First-principles data

## fluorinated m-HfO2(001) with 7.6 bridging F/nm², surface Hf atom (bonded to 4 O and 2 F, and to O of the adsorbate; 1.0 Å below the adsorbate-free surface's top heavy atom) beside intact adsorbed HCOOH, coverage 0.95 × 10¹⁴ cm⁻²
HSE06 ΔSCF on r2SCAN+rVV10 geometries results
remark: its lab check passed, but had no case like this; one of several forms of this termination; the surface is metastable, as it has a lower form; less sure for a transition metal in a compound
hafnium 4f7/2 core-electron binding energy shift (ΔCEBE) from the same level in the substrate: 0.36 eV